PtICl (space group P-1), (011) surface plane by r2SCAN+rVV10 -> surface energy 0.19 J/m²
Mg2RhZn3 (space group R-3m) by DFT-r2SCAN -> volume 15.6 Å³ per atom